Calculated properties

GaEt3 adsorbed on bare Ir(111), coverage 0.98 per nm², reacted: split into GaC2H5 (on Ir) and 2 × C2H5 (on Ir), 2 Ga-C bonds opened
functional: vdW-DF2
shortest Ga_ads–Ir_surf bond distance: 2.54 angstrom